DFT results

| formula | symmetry | case | functional | remark | result |
|---|---|---|---|---|---|
| LaPdIn₄Ga₂ | P4/mmm, #123 | Mg_In defect, 1 out of 16 | r²SCAN | - | substitution energy -0.35 eV |
| BaMnAs₂O₈ | C2/m, #12 | - | r²SCAN | not the ground state | theoretical widest gap near the Fermi level 1.836 eV; theoretical gap between filled and empty levels 1.836 eV |
| CaOCl | - | two-dimensional crystal | HISS | - | theoretical widest gap near the Fermi level 6.350 eV; theoretical gap between filled and empty levels 6.350 eV |
| GaAl2As3 | Pm | neutral Ga vacancy (site 1 of 2), 24-atom cell | r²SCAN | - | mean outward shift of the defect site's first shell of neighbours -0.040 Å; largest shift of a host atom 0.143 Å |
| NbW₃S₈ | R-3m, #166 | - | SCAN+rVV10 | - | density of states within about 0.4 eV of the Fermi level 0.367 states/eV per atom |
| Sr₂ScZrO₆ | P2₁/c, #14 | (010) facet, 8.7 Å slab | HSE06 | doubtful: it includes the strain energy of another functional's geometry | surface energy 1.04 J/m² |
| SrPt₂CuGa | I-4m2, #119 | (100) facet, 6.3 Å slab | MS-PBEl | doubtful: it includes the strain energy of another functional's geometry | surface energy 1.01 J/m² |
| Mo₈Cr₄S₈AsSe₁₅ | P3m1, #156 | - | GAM | doubtful: the moment doesn't fit the electron count, so bands are partly filled on this k-mesh | largest spin moment on one atom 2.735 μB |
| WMoSe₄ | P-6m2, #187 | Fe_W defect, 1 out of 4 | rVV10 | - | net spin moment of the cell 2 μB; largest spin moment on one atom 1.981 μB |
| LiPbBr3 | P21/m | Ga substituting for Pb, 1 in 6 | PET-OMat-S (machine-learned potential) | - | substitution energy 1.41 eV |
| Zr₃IrRhAuZn₃ | P3, #143 | Li_Zn defect, 1 out of 9 | PBEsol | - | substitution energy 0.53 eV |
| SrSiAs₂O₈ | - | thin film exposing the (100) face, thickness t ≈ 12 Å (ordered-cell indices) | GAM | - | work function 7.15 eV |
| CrPd₈ | I4/mmm, #139 | - | HSE06 | not the ground state | density of states within about 0.2 eV of the Fermi level 0.653 states/eV per atom; spin polarisation near the Fermi level 65.13 %; largest spin moment on one atom 3.569 μB |
| NiAg₂Cu₅ | Pmmm, #47 | Li_Cu defect (next to 2 Ag and 10 Cu), 1 out of 20 | r²SCAN | - | density of states within about 0.4 eV of the Fermi level 0.422 states/eV per atom |
| Cs₂SrPb₂Se₄ | C2/m, #12 | (100) facet, 8.3 Å slab | HSE03 | doubtful: it includes the strain energy of another functional's geometry | surface energy 0.11 J/m² |
| CsCo₂P₂ | I4/mmm, #139 | (100) facet, 12.7 Å slab | PBEsol+DMFT | - | largest lasting moment of a d shell in the paramagnet 0.393 μB; largest instantaneous moment of a d shell 1.421 μB; mass enhancement of the quasiparticles 1.419 |
| Sc4IrAl3 | Pmmm | neutral Sc vacancy (next to 6 Al, 2 Ir and 6 Sc), 32-atom cell | HSE06 | - | density of states within about 0.4 eV of the Fermi level 0.321 states/eV per atom |
| ScCuO2 | - | (11-20) film, about 10 Å thick, with Y for the outermost Sc | HSE06 | - | ionization potential 3.91 eV |
| SrNiGe₂ | R-3m, #166 | neutral Ge_Ni defect, 32-atom supercell, elemental reference states | PET-OMat-S (machine-learned potential) | - | formation energy 1.12 eV |
| SrNb₆Sn₆ | P6/mmm, #191 | neutral Nb_Sn defect (site 3 of 3), 26 atoms per supercell | r²SCAN | - | mean outward shift of the defect site's first shell of neighbours -0.035 Å; largest shift of a host atom 0.286 Å |
| Zr₆PtPd | I4/mmm, #139 | (100) facet, 4.7 Å slab | HSE12s | - | theoretical band gap 0.00 eV |
| chalcopyrite GaAlAs2 | I-42d | - | WC | doubtful: it includes the strain energy of another functional's geometry | formation energy -0.38 eV per atom |
| Y3PtIn5 | P31m | Hg substituting for In (9-fold site), 1 in 15 | r²SCAN+rVV10 | - | substitution energy -0.06 eV |
| AgTeI | C2/m | - | HISS+SOC | - | theoretical band gap 1.20 eV |
| BaSi₆ | Cmcm, #63 | Ga_Si defect (site 2 of 3), 1 out of 36 | r²SCAN | - | density of states within about 0.4 eV of the Fermi level 0.300 states/eV per atom |
| NbRhCo₄ | F-43m, #216 | - | MS-B86bl | - | density of states within about 0.4 eV of the Fermi level 1.067 states/eV per atom; spin polarisation near the Fermi level -56.24 %; largest spin moment on one atom 1.643 μB |
| Pb₄SnS₅ | I4/m, #87 | (100) facet, 4.6 Å slab | LDA | - | electron affinity 4.33 eV |
| MoFe4 | I4/m | (110) surface, 18.0 Å film | r²SCAN | doubtful | work function 3.90 eV |
| Ba₃Sr₃AgZn₂ | P31m, #157 | Hg_Zn defect, 1 out of 6 | AM05 | doubtful: it includes the strain energy of another functional's geometry | substitution energy -1.00 eV |
| BaAu₂ZnIn | I-4m2, #119 | (100) facet, 9.0 Å slab | r²SCAN | - | mean distance to the nearest neighbour 2.833 Å; distance between the film's outermost nuclei 7.000 Å; shortest distance between two atoms 2.644 Å |
| Sr₂MgRh₄As₃ | C222, #21 | Ag_Rh defect (site 2 of 3), 1 out of 12 | HSE06 | doubtful: it includes the strain energy of another functional's geometry | substitution energy 1.78 eV |
| As7P | P1 | - | rVV10 | - | shear modulus (Hill average) 14.32 GPa; Young's modulus (Hill average) 37.26 GPa; energy of mixing from P and As in the Cmce structure 13.14 meV/atom; Poisson's ratio (Hill average) 0.301 |